DFT results

Compound  System  Functional  Remark  Result
a-Al₂O₃ (7.2 OH/nm²)  reaction O-H* + Mo(NMe2)4 → O-Mo(NMe2)3* + HNMe2 (Mo(NMe2)4 = tetrakis(dimethylamido)molybdenum), 1.11 nm² supercell, gas pressure 10 Pa  transition-state theory on optB88-vdW//r2SCAN+rVV10  r2SCAN+rVV10 missed its lab check on sticking probabilities; a lower path may exist; a lower, reacted state exists; a structure isn't fully relaxed; one patch of a glass that a learned potential made; the slab has a lower form  log10 of the net rate per site in s⁻¹ at 150 °C, ignoring competing reactions 4.2; log10 of the net rate per site in s⁻¹ at 250 °C, ignoring competing reactions 4.1; log10 of the net rate per site in s⁻¹ at 350 °C, ignoring competing reactions 4.0; log10 of the net rate per site in s⁻¹ at 450 °C, ignoring competing reactions 3.4
reaction Sc(N(CH3)2)2* → Sc(N(CH3)2)* + N(CH3)2* on Al/Sc-terminated Al3Sc(111)  -  rev-vdW-DF2  this method puts whole depositions too far uphill  reaction energy at infinite separation of the adsorbed species 0.63 eV
surface reaction SiCl₃CH₃(a) → CH₃(a) + SiCl₃(a) on Si-terminated MnP-structured RhSi(011) (axes b < a < c)  -  optB88-vdW//rev-vdW-DF2  not checked against measurements  reaction energy at infinite separation of the adsorbed species -0.87 eV
gas-phase reaction BHI2 → BI + HI  -  CCSD(T)//PBE0-D3(BJ)  not checked against measurements  reaction enthalpy Δ_rH at T = 298 K 324.2 kJ mol⁻¹
orthorhombic Hf₀.₅Zr₀.₅O₂(100) slab supported on non-crystalline SiO₂  O atom (bonded to 2 Si at 1.62 Å with an angle of 160°; 4.9 Å from the defect's centre; 5.3 Å into the amorphous SiO2 from the interface) at an O vacancy (charge 0; 3.3 Å into the amorphous SiO2 from the interface) in a stack  r2SCAN ΔSCF on HSE06 geometries  atoms' shifts narrowly missed their lab check; one small model of the interface; the alloy is an ordered stand-in  O 1s binding energy shift with respect to the same atom without the defect -0.02 eV
amorphous In-Ga-Zn oxide (In:Ga:Zn = 2:1:1)  Zn atom (bonded to 3 O and 1 H; to 4 O without the defect; 1.78 Å from the defect) at an O vacancy holding one H (charge +1; as H on metal; the missing O was bonded to 2 Ga and 1 Zn; nearest metals Ga at 1.9 Å, Zn at 1.9 Å, Ga at 2.4 Å, Ga at 2.4 Å and Ga at 3.4 Å)  LAK on r2SCAN geometries  such values missed their lab check; a learned potential made the glass; the sign means little, as η is near 1  ⁶⁷Zn quadrupole coupling constant (C_Q) -17.4 MHz
polar Pca2₁ phase of ZrO₂ with 6.25 cat.% Lu and compensating vacancies on 1.56% of O sites  zero stress, one Zr₃₀Lu₂O₆₃ SQS supercell, coherent switching, oxygen moving across the cation planes, Pbcm pathway  r2SCAN+rVV10  -  average anion displacement during polarization switching, measured against the cations 0.715 Å; path-averaged dynamical charge of the anion -2.01 e
a free-standing (011) film of 8 cation layers cut from polar orthorhombic (Pca21) ZrO2  polar axis c, bare, faces named by its polarization as cut  r2SCAN on r2SCAN+rVV10 geometries  not checked against measurements; the film left that phase as it relaxed, and what it became depends on the search  slab energy in excess of the bulk crystal divided by the total area of both surfaces 1.299 J/m²; relative energy with the bulk monoclinic (P21/c) phase set to zero 433.5 meV per cation; vacuum level offset ΔE_vac (positive polar face minus negative polar face) 0.00 eV